Computed values

According to HISS, NaCdAs(010) surface (Pnma) (d_slab = 8.9 Å) has an electron affinity χ of 3.40 eV.
According to PBEsol+U, a (110) slab of Cs₂TlMnCl₆ (approximately 8 Å thick, indexed in the unit cell of the ordered structure) has an electron affinity χ of 5.61 eV.
At the DFT-r2SCAN level, the (010) surface of BaVSn2F8 (P-1) (5.5 Å film) shows an electron affinity χ of 2.17 eV.
According to DFT-r2SCAN, a nanosheet of Sn₂ZnO₃ (Pmmn) (layer count 1) has an electron affinity χ of 2.48 eV.